Computed values

crystal, symmetry, system, method, remark, result
Zr4CrN5, Immm, "neutral point defect v_Zr (site 2 of 2), 30-atom cell", LDA, "doubtful: the run may have ended in a false, metastable or unconverged electronic or spin state", density of states N(E) averaged over approximately EF ± 0.4 eV 0.620 states/eV per atom; net spin magnetisation per cell 0.000 μB; largest on-site spin moment 0.000 μB
ZrTaN2, P-6m2, "neutral point defect C_i, 36-atom cell", revPBE, -, density of states N(E) averaged over approximately EF ± 0.4 eV 0.338 states/eV per atom
Ru9Hg3BC2, P-3m1, -, RPBE, -, density of states N(E) averaged over approximately EF ± 0.4 eV 1.099 states/eV per atom; spin polarisation near the Fermi level -16.00 %; largest on-site spin moment 0.313 μB
ordered HgS0.5Te0.5, R3m, -, PBEsol, -, density of states N(E) averaged over approximately EF ± 0.4 eV 0.106 states/eV per atom
Si2CGe, P3m1, -, r2SCAN+rVV10, -, density of states N(E) averaged over approximately EF ± 0.4 eV 0.121 states/eV per atom
Sr2TiRuO6, P4/mmm, -, r2SCAN+rVV10, -, density of states N(E) averaged over approximately EF ± 0.4 eV 0.273 states/eV per atom; spin polarisation near the Fermi level -15.45 %; largest on-site spin moment 0.656 μB
ordered Zr0.5Ti0.5Si2, Amm2, "point defect Al_Si (site 4 of 4), 1 in 20", r2SCAN, "doubtful: the average over energy may be far from the value at the Fermi level itself, and can even change the other way", density of states N(E) averaged over approximately EF ± 0.4 eV 0.243 states/eV per atom
CaBe2Ge2, P4/nmm, "neutral point defect v_Ge (5-fold site), 30-atom cell", LDA, -, density of states N(E) averaged over approximately EF ± 0.4 eV 0.160 states/eV per atom
gamma TiAl, -, -, PBE, -, density of states N(E) averaged over approximately EF ± 0.4 eV 0.893 states/eV per atom; direction-averaged Drude plasma frequency 4.843 eV; free-carrier plasma energy in the ab plane 5.028 eV; free-carrier plasma energy in the c direction 4.449 eV; (ρλ)_avg over directions 8.824 10⁻¹⁶ Ω m²; basal-plane ρλ 8.131 10⁻¹⁶ Ω m²
PdPtSbBi, P3m1, "neutral point defect v_Sb, 36-atom cell", PBE, -, density of states N(E) averaged over approximately EF ± 0.4 eV 0.515 states/eV per atom
CoPdTe4, P2/m, "neutral point defect B_i, under -1.6% of biaxial strain in the (001) plane ({10-10} on the underlying hexagonal axes), 24-atom cell", PBE, -, density of states N(E) averaged over approximately EF ± 0.4 eV 0.473 states/eV per atom
RhCu2Al2, R3m, -, LDA, -, density of states N(E) averaged over approximately EF ± 0.4 eV 0.473 states/eV per atom
erlichmanite (OsS2), -, -, PBEsol, -, density of states N(E) averaged over approximately EF ± 0.4 eV 0.395 states/eV per atom
GaAl3As4, P-3m1, -, LDA, -, density of states N(E) averaged over approximately EF ± 0.4 eV 0.313 states/eV per atom
CuZn, R-3m, -, MS2, -, density of states N(E) averaged over approximately EF ± 0.4 eV 0.244 states/eV per atom
Ti2CN, Pmmn, -, PBEsol, -, density of states N(E) averaged over approximately EF ± 0.4 eV 0.292 states/eV per atom